Computed values

Crystal; Symmetry; Case; Method; Remark; Result
ZnLaSi2; P21/m, no. 11; +1.5% uniaxial strain parallel to [100]; BEEF-vdW; -; cell volume per atom 20.3 Å³ per atom
VMo2S6; C2/m, no. 12; -; r2SCAN+rVV10; -; "electronic DOS in a window of about ±0.2 eV centered on the Fermi energy 0.300 states/eV per atom; spin polarization ratio near the Fermi energy 30.53 %; largest local spin magnetic moment μ_spin 0.797 μB"
NiPtCoFe; Pmmm, no. 47; +1% equibiaxial strain in (001), other strain components zero; DFT (PBEsol); doubtful; "⟨vF⟩ 3.549 10⁵ m/s; E_strained − E_unstrained 3.662 meV/atom"
Pt7Ge2Si2; P3m1; -; DFT (r2SCAN); -; electronic DOS in a window of about ±0.4 eV centered on the Fermi energy 0.338 states/eV per atom
Sn2VTiS8; P-3m1, no. 164; -3.6% equibiaxial strain in (0001), other strain components zero; rVV10; -; "electronic DOS in a window of about ±0.4 eV centered on the Fermi energy 0.278 states/eV per atom; spin polarization ratio near the Fermi energy 50.00 %; largest local spin magnetic moment μ_spin 1.055 μB; E_strained − E_unstrained 29.73 meV/atom; average in-plane normal stress (+ tensile, − compressive) -6.797 GPa"
cubic perovskite MgCsF3; -; P4/mbm before relaxation; r2SCAN+D3(BJ)-ATM; -; relative energy vs. the Pm-3m polymorph 0.00 meV/atom
Mo2ZrSe4Te2; Cm, no. 8; ε_biax = -1.5% in the (010) plane; rVV10; -; "electronic DOS in a window of about ±0.2 eV centered on the Fermi energy 0.525 states/eV per atom; E_strained − E_unstrained 1.997 meV/atom; average in-plane normal stress (+ tensile, − compressive) -0.832 GPa"
W2Hf2N3; Imm2, no. 44; -3% equibiaxial strain in (010), other strain components zero; DFT (r2SCAN); -; "mean nearest-neighbour (NN) spacing 2.108 Å; shortest bond length from W to its first coordination sphere 2.088 Å; longest center-to-vertex distance in the W coordination polyhedron 2.240 Å"
ordered Ba0.5Ca0.5Al2O4; Pm, no. 6; ε_biax = -2.25% in the (100) plane; HSE06+BSE; -; "Eb (lowest direct exciton) 0.826 eV; lowest optically allowed excitonic transition energy 5.483 eV; reflectance (589 nm) 9.491 %; refractive index at 589 nm 1.891"
LuLaO3; P3m1, no. 156; ε_biax = -1.6% in the (11-20) plane; PET-OMat-S (machine-learned potential); -; cell volume per atom 14.5 Å³ per atom
COSe; R3m, no. 160; external pressure of 4 GPa; HSE06+D3; -; calculated E_gap 4.45 eV
NiLaO3; P4/mbm, no. 127; -; hybrid DFT (HSE06); -; "electronic DOS in a window of about ±0.2 eV centered on the Fermi energy 0.093 states/eV per atom; spin polarization ratio near the Fermi energy 100 %; largest local spin magnetic moment μ_spin 1.202 μB"